DFT results

With PBEsol+D3, we obtain for MgLiSb (space group No. 186) an electron band mass of 0.26 m_0.

With AM05, we obtain for K2MgGeSe4 (space group I-42m) an electron band mass of 0.56 m_0.

With rVV10, we obtain for Sn₂Ge₂S₃Te (space group No. 6) (remark: doubtful: two programs disagree under rVV10) an electron band mass of 0.35 m_0.

Calculations on Pd₂TiO₆ (space group No. 162) with AM05+U yield an electron band mass of 0.71 m_0.

With HISS, we obtain for CdZnBeTe₃ (space group No. 9) an electron band mass of 0.15 m_0.

Calculations on ScAlO3 (space group R-3c) with DFT (r2SCAN) yield an electron band mass of 2.24 m_0.

With hybrid DFT (HSE06), we obtain for HgPb₃STe₃ (space group No. 160) an electron band mass of 0.19 m_0.

Calculations on Ba₄Si₂Se₇S (space group No. 6) with DFT-PBEsol (remark: doubtful) yield an electron band mass of 0.68 m_0.

With DFT-PBEsol, we obtain for Al₇N₂P₅ (space group No. 160) (remark: doubtful: the gap is so narrow that the bands may be inverted) an electron band mass of 0.20 m_0.

Calculations on Ag₂KSbSe₃S (space group No. 8) with DFT-PBEsol (remark: doubtful: the gap is so narrow that the bands may be inverted) yield an electron band mass of 0.12 m_0.

Calculations on Al₃In₄Sb₆As (space group No. 160) with hybrid DFT (HSE06) (remark: doubtful: the gap is so narrow that the bands may be inverted) yield an electron band mass of 0.09 m_0.

With DFT-PBEsol, we obtain for Zn2TiSe2S2 (space group Fmm2) an electron band mass of 0.56 m_0.

With BLYP+U, we obtain for CoIr3Sb4Se4 (space group R3) an electron band mass of 0.48 m_0.

Calculations on GaIn₂YN₄ (space group No. 25) with DFT (r2SCAN) yield an electron band mass of 0.16 m_0.

With DFT (r2SCAN), we obtain for MgBeGe2Sb4 (space group I-4) an electron band mass of 0.18 m_0.

Calculations on Sr2MnTeO6 (space group I4/m) with hybrid DFT (HSE06) (remark: not the ground state) yield an electron band mass of 0.38 m_0.

Calculations on Hg₄BeSe₅ (space group No. 82) with MGGAC yield an electron band mass of 0.09 m_0.

Calculations on MgCd2BeTe4 (space group Pm) with HLE17 yield an electron band mass of 0.17 m_0.

Calculations on K2LiAs (space group R3m) with HSEsol yield an electron band mass of 0.17 m_0.

With DFT (r2SCAN), we obtain for PdYLiSi (space group No. 216) an electron band mass of 0.44 m_0.

Calculations on WMo2SSe5 (space group Cm) with rev-vdW-DF2 (remark: doubtful) yield an electron band mass of 0.62 m_0.

Calculations on SbRhF₆ (space group No. 148) with N12 (remark: doubtful) yield an electron band mass of 0.93 m_0.

Calculations on Cs3LaLu2S6 (space group Cm) with DFT (LDA) (remark: doubtful) yield an electron band mass of 0.51 m_0.

With DFT-PBEsol, we obtain for Al₃AsSb₂ (space group No. 119) an electron band mass of 0.13 m_0.